Computed values

ordered YGaAl0.5In0.5N3 in P1 (biaxially strained by +1.6% in the (001) plane) was studied in PET-MAD-S 1.6+D3(BJ) (machine-learned potential), where its energy relative to the unstrained cell equals 6.017 meV/atom and its mean in-plane stress, positive in tension equals 4.324 GPa. Within PET-OMat-S (machine-learned potential), CrCdF4 in I4/mcm ([110]–[001] shear strain: +4.5%) is found to have an energy relative to the unstrained cell of 2.500 meV/atom and a shear stress of 1.307 GPa. Within GGA-PBEsol, RbBiO3 in Pm-3m (-2.4% uniaxial strain along [110], other dimensions held) is found to have an energy relative to the unstrained cell of 5.830 meV/atom and a uniaxial stress, positive in tension of -4.970 GPa. Within CHGNet 0.3.0 (machine-learned potential), ordered Ge0.25Si0.75O2 in P2/m (biaxially strained by -1% in the (010) plane) is found to have an energy relative to the unstrained cell of 2.035 meV/atom and a mean in-plane stress, positive in tension of -3.914 GPa. rhombohedral BiAgSe2 (biaxially strained by +2.4% in the (11-20) plane) was studied in GGA-PBE, where its energy relative to the unstrained cell equals 6.675 meV/atom and its mean in-plane stress, positive in tension equals 1.725 GPa. Within LDA (VWN), Ag3Li in P63/mmc ((0001) in-plane biaxial strain of +3%, no out-of-plane cell relaxation) (remark: doubtful: it includes the strain energy of another functional's geometry) is found to have an energy relative to the unstrained cell of 39.02 meV/atom. ordered Mg0.6Zn0.4O in R-3m (biaxially strained by -3% in the (0001) plane) was studied in MACE-MPA-0+D3(BJ) (machine-learned potential), where its energy relative to the unstrained cell equals 20.07 meV/atom and its mean in-plane stress, positive in tension equals -11.56 GPa. Within Stillinger-Weber (force field), HgZn3S2Se2 in Amm2 (+2% biaxial strain in the (010) plane) is found to have an energy relative to the unstrained cell of 6.849 meV/atom and a mean in-plane stress, positive in tension of 2.361 GPa. Within GGA-PBEsol, Bi2Al2Li3 in C2/m (biaxially strained by -2.4% in the (100) plane) (remark: doubtful) is found to have an energy relative to the unstrained cell of 4.394 meV/atom. Within GGA-PBE, a freestanding sheet of Sb2SeTe2 (biaxially strained in plane by -1%) is found to have an energy relative to the unstrained cell of 1.613 meV/atom and a mean in-plane stress, positive in tension of -0.811 N/m. Within GFN1-xTB (tight binding), ordered InP0.75As0.25 in Amm2 ([100]–[001] shear strain: +4.5%) is found to have an energy relative to the unstrained cell of 4.876 meV/atom and a shear stress of 1.313 GPa. Within GGA-PBEsol, ordered Hf0.25Zr0.5Ti0.25O2 in P2 ([010]–[001] shear strain: +0.75%) is found to have an energy relative to the unstrained cell of 0.103 meV/atom and a shear stress of 0.331 GPa. CoIr in R-3m (uniaxial strain ∥ [11-20]: +1.2%) was studied in PET-OMat-S (machine-learned potential), where its energy relative to the unstrained cell equals 2.161 meV/atom and its uniaxial stress, positive in tension equals 4.384 GPa. Within PET-MAD-S 1.6 (machine-learned potential), CaF2-type NiSi2 (uniaxial strain ∥ [001]: +1.5%) is found to have an energy relative to the unstrained cell of 1.603 meV/atom and a uniaxial stress, positive in tension of 2.638 GPa. InY2N3 in P-3m1 (uniaxial strain ∥ [0001]: +1%) was studied in PET-OMAD-S (machine-learned potential), where its energy relative to the unstrained cell equals 1.072 meV/atom and its uniaxial stress, positive in tension equals 2.570 GPa. Within GFN1-xTB (tight binding), SnGe in P63mc (+1.6% uniaxial strain along [11-20], other dimensions held) is found to have an energy relative to the unstrained cell of 2.169 meV/atom and a uniaxial stress, positive in tension of 1.546 GPa. FeCoB2 in Pmc21 (-2.4% biaxial strain in the (001) plane) was studied in GGA-PBEsol (remark: doubtful), where its energy relative to the unstrained cell equals 13.52 meV/atom. ordered CdSe0.25Te0.75 in R3m ((10-10) in-plane biaxial strain of +3%, no out-of-plane cell relaxation) was studied in optB88-vdW, where its energy relative to the unstrained cell equals 15.50 meV/atom and its mean in-plane stress, positive in tension equals 2.199 GPa. Within MACE-MPA-0 (machine-learned potential), CrCa2O4 in I4/mmm (biaxially strained by -1.5% in the (001) plane) is found to have an energy relative to the unstrained cell of 4.131 meV/atom and a mean in-plane stress, positive in tension of -3.809 GPa. Within PET-OMat-S (machine-learned potential), Cu6Pt in R-3m (biaxially strained by -1% in the (0001) plane) is found to have an energy relative to the unstrained cell of 2.271 meV/atom and a mean in-plane stress, positive in tension of -2.958 GPa. Within SevenNet-l3i5 (machine-learned potential), ordered LiGa0.5Al0.5O2 in C2/m (biaxially strained by +1% in the (001) plane) is found to have an energy relative to the unstrained cell of 1.287 meV/atom and a mean in-plane stress, positive in tension of 2.305 GPa. Within PET-MAD-S 1.6 (machine-learned potential), defect chalcopyrite Ga2CdS4 in I-4 (uniaxial strain ∥ [100]: -1.5%) is found to have an energy relative to the unstrained cell of 0.677 meV/atom and a uniaxial stress, positive in tension of -0.602 GPa. Within r²SCAN, ordered Si0.5Ge2.5N4 in Pm (biaxially strained by +1.5% in the (001) plane) is found to have an energy relative to the unstrained cell of 6.262 meV/atom and a mean in-plane stress, positive in tension of 5.641 GPa. Within PET-OMat-S (machine-learned potential), ThGeSe in I4/mmm (uniaxial strain ∥ [100]: -2.4%) is found to have an energy relative to the unstrained cell of 6.161 meV/atom and a uniaxial stress, positive in tension of -3.378 GPa. ordered Hf0.6Zr0.4N in I4/mmm ([100]–[001] shear strain: +4.5%) was studied in MACE-MPA-0 (machine-learned potential), where its energy relative to the unstrained cell equals 7.845 meV/atom and its shear stress equals 4.748 GPa. Cu2Ru4Ta3Ti3 in P-3m1 (biaxially strained by -1.2% in the (0001) plane) was studied in GGA-PBE, where its energy relative to the unstrained cell equals 4.420 meV/atom and its mean in-plane stress, positive in tension equals -4.049 GPa. Within revPBE+D3(BJ), SrSbSe2F in P4/nmm (+2.4% biaxial strain in the (001) plane, other dimensions held) is found to have an energy relative to the unstrained cell of 11.56 meV/atom and a mean in-plane stress, positive in tension of 3.063 GPa. Within PET-OMAD-S (machine-learned potential), SnPbCs2I6 in P4/m (biaxially strained by -3% in the (001) plane) is found to have an energy relative to the unstrained cell of 9.198 meV/atom and a mean in-plane stress, positive in tension of -1.164 GPa. AlScO3 in R32 (+1.5% strain along [0001], no Poisson relaxation) was studied in GGA-PBEsol, where its energy relative to the unstrained cell equals 2.073 meV/atom and its uniaxial stress, positive in tension equals 4.712 GPa. Within r²SCAN, Na2ZnSiO4 in Pc (-2.4% biaxial strain in the (001) plane) is found to have an energy relative to the unstrained cell of 3.639 meV/atom and a mean in-plane stress, positive in tension of -1.754 GPa. Cr2ZrHf2N5 in R3m (biaxially strained by +1.5% in the (0001) plane) was studied in MACE-MPA-0 (machine-learned potential), where its energy relative to the unstrained cell equals 6.035 meV/atom and its mean in-plane stress, positive in tension equals 5.989 GPa. Within MACE-MPA-0 (machine-learned potential), ordered SrHf0.5Ti0.5O3 in Pmm2 (biaxially strained by +3% in the (001) plane) is found to have an energy relative to the unstrained cell of 23.23 meV/atom and a mean in-plane stress, positive in tension of 8.855 GPa.